Computed values

- LaSmTh₂O₆ [R3̄m, #166]: r2SCAN0 (remark: 4f moments left out; the magnetic order is undecided) largest atom-resolved magnetic moment 0.21 μB, magnetisation μ0M 0.07 T, magnetic energy difference ΔE = E_other − EFM (lowest-energy other order) 0.0 meV per magnetic atom
- LaYO₃ [Cm, #8]: r2SCAN meta-GGA ΔEf -3.74 eV per atom
- Ga₃AlO₆ [Pna2₁, #33]: r2SCAN meta-GGA cell volume per atom 9.8 Å3/atom
- Nb₅N₂ [R3̄m, #166]: r2SCAN meta-GGA ρ_calc 8.09 g cm⁻³, energy relative to competing phases 187 meV atom⁻¹, cohesive energy (E_coh) 6.68 eV per atom, N(EF) 0.59 per eV per atom
- YNiO₃ [Pnma, #62], (100) face: r2SCAN meta-GGA surface formation energy 1.51 J/m2
- ZrFe₂Cu [I4/mmm, #139]: r2SCAN meta-GGA (remark: the magnetic order is undecided) magnetic moment 0.00 μB/atom
- MgB2N2 [R-3m], (10-14) surface: r2SCAN meta-GGA surface formation energy 0.47 J/m2
- BaCaNi₃Ge₂ [Pmma, #51], (102) face, no spin: r2SCAN meta-GGA surface formation energy 0.98 J/m2
- Cs₂BaTe₂O₈ [Cm, #8]: AFQMC on cohesion (with the RPA's size correction) AFQMC atomization energy per atom 4.04 eV per atom, ratio of the correlation contribution to the total cohesive energy 53 %
- NiCO3·5H2O [P-1]: r2SCAN+rVV10 magnetic moment 0.00 μB/atom
- ScMn₃P₃ [P2₁/m, #11]: r2SCAN+rVV10 ρ_calc 4.87 g cm⁻³, energy relative to competing phases 256 meV atom⁻¹, cohesive energy (E_coh) 4.26 eV per atom, N(EF) 0.34 per eV per atom
- Mn6GaGe [P-6m2]: r2SCAN meta-GGA bulk elastic modulus 68 GPa
- ZrGe₇ [Cmcm, #63]: r2SCAN meta-GGA cell volume per atom 21.0 Å3/atom
- BaMn₂Te₂S [Pmmn, #59], (111) face: r2SCAN+rVV10 surface formation energy 0.49 J/m2
- In2AlN2 [P1]: r2SCAN meta-GGA magnetic moment 0.00 μB/atom
- Fe₂Ga₂Te₅ [P4, #75]: r2SCAN+rVV10 magnetic moment 0.00 μB/atom